Na-V-Pt compound Na₃VPt₄ in I-43m by DFT-PBE => formation energy 0.05 eV/atom
MgRb₂GeCl₆ in Amm2 by r2SCAN+rVV10 => V/N 26.7 Å³ per atom
barium antimonide BaSb₂ in P2₁/m by r2SCAN+rVV10 => V/N 35.3 Å³ per atom
NiHf2S4 in Cm by DFT-HSE06 => calculated band gap 0.83 eV
SrYO2I in Cmcm by DFT-HSE06 => calculated band gap 4.35 eV
Li-Co-Al compound Li₃CoAl₂ in P-3m1 by DFT-PBE => V/N 13.8 Å³ per atom
LiHg(BF4)F2 in P1 by DFT-HSE06 => calculated smallest direct gap 6.31 eV
SrGeF4 in P4/nmm by DD-r2SCANH with spin-orbit coupling => calculated band gap 7.19 eV
radium beryllium oxide RaBeO₂ in Cmce by DFT-r2SCAN => CBM effective mass 0.39 m0
CdGeO₃ ilmenite by DFT-r2SCAN => effective hole mass mh* along the direction of largest mass 3.57 m0, splitting between the top two valence bands at the VBM 0.36 eV, min[E_CB2(k) − E_CB1(k)] for k near the CBM 4.20 eV, closest approach in energy of the top valence band to the next lower band around the VBM 0.00 eV
KAu3Ge in P4mm by DFT-PBE => magnetic moment 0.00 μB per atom
ternary skutterudite Ge3Ir2S3 in R-3 by DFT-r2SCAN => hole large-polaron effective mass 0.212 m0, Fröhlich polaron coupling constant αe of conduction-band electrons 0.83, binding energy of the large electron polaron 24.5 meV, Fröhlich polaron coupling constant αh of valence-band holes 0.23, hole Fröhlich polaron binding energy E_pol 6.8 meV, average energy of the polar LO modes 29 meV
yttrium copper silicide Y₂CuSi₃ in P-6m2 by DFT-PBEsol => resistivity of a square wire of width 8 nm at room temperature 27.4 μΩ·cm
titanium rhenium germanide Ti₂ReGe₂ in P4/mbm, ISPIN = 1 by DFT-r2SCAN => formation energy -0.53 eV/atom
potassium niobium selenide KNbSe₂ in P6₃/mmc by DFT-HSE06 => calculated smallest direct gap 1.38 eV
strontium tin tantalum oxide SrSn₄Ta₄O₁₅ in P-3m1, gap: G0W0, wavelength: 285, thickness: 500 by DFT-r2SCAN => calculated Kane parameter Ep for the transition across the lowest direct bandgap 0.01 eV